Simulation summary

Formula	Symmetry	Theory	Remark	Formation energy from the elements [eV per atom]	expt.
YCu3P	P4mm	GGA-PBEsol	-	-0.55	-
LiNbO3	P4mm	RPA@r2SCAN	-	-2.62	LiNbO3 (R3c): formation enthalpy = -1338 kJ/mol
ordered Ca0.25Sr0.75S	Cmmm	optB88-vdW	-	-2.45	-
CdAlAsSe	R3m	PBEsol+D3(BJ)	-	-0.42	-
PdCoSi2	P21	optB88-vdW	doubtful: it includes the strain energy of another functional's geometry	-0.28	-
TiNb3S8	C2/m	MACE-MPA-0 (machine-learned potential)	doubtful: it includes the strain energy of another functional's geometry	-1.04	-
Ti6In2O	P4/mmm	r²SCAN	-	-0.77	-
Sr2ZnCdC4N8	Amm2	r²SCAN	-	-0.54	-
α2-Ti3Al	-	r²SCAN	-	-0.31	formation enthalpy = -100.4 kJ/mol (300 K)
K2Tl2Se3S	Fmm2	r²SCAN	-	-0.80	-
Mg2Zn3SSe4	R3m	OFR2	-	-0.98	-
Ti2Pt2NiCuAl2	P-4m2	MS-PBEl	-	-0.83	-